Compound & Symmetry & Case & Theory & Remark & Result \\
\hline
gaseous AlCl2(NHMe) & - & name: dichloro(methylamido)aluminium & CCSD(T)//ωB97X-D3(BJ) & - & IP_vert 9.63 eV \\
4H-CSi & P6$_{3}$mc & B$_\text{Si}$-C$_\text{i}$ complex, 4H polytype, charge 0, spin 1/2, on the hexagonal site of Si, about Cs symmetry, nucleus: Si with 4 C at 1.87 to 1.94 Å, 2.94 Å from the atom with the most spin, mean of 2 alike & PBEsol on HSE06 geometries & - & integrated spin magnetization in the atom's Voronoi volume 0.033 electrons \\
silanol-terminated SiO$_{2}$ (α-cristobalite, (101) face) with 4.9 single ≡Si–OH sites per nm² & - & N atom (in C6H19HfN4; bonded to H, N and Hf; accepting an H bond from O) of the adsorbed product of the step O-Hf(NEtMe)3* + N2H4 → O-Hf(NEtMe)2(NHNH2)* + HNEtMe (earlier: Hf(NEtMe)4 binds at O-H and loses NEtMe as HNEtMe), adsorbed at a surface density of 0.61 × 10¹⁴ per cm² & PBEsol ΔSCF on r²SCAN+rVV10 geometries & its lab check passed, but had no case like this; the product may have lower forms & N 1s core-electron binding energy (CEBE) from the adsorbate-free substrate's vacuum level on a scale anchored to one measured line 404.58 eV \\
wurtzite OZn & - & Cu$_\text{Zn}$-F$_\text{O}$ complex, charge +1, spin 1/2, about Cs symmetry, nucleus: Zn with 4 O at 1.96 to 1.97 Å, 3.32 Å from the atom with the most spin, mean of 2 alike & r²SCAN on HSE06 geometries & - & ⁶⁷Zn quadrupolar coupling constant C$_{Q}$ 3.34 MHz; integrated spin magnetization in the atom's Voronoi volume 0.001 electrons \\